DFT results

r2SCAN+rVV10 run on RuCp2 adsorbed on Si(111), with one OH on each top Si atom, non-dissociative adsorption, θ = 0.87 nm⁻² (remark: an idealized termination) finished: adsorption-induced vacuum level shift = -0.23 eV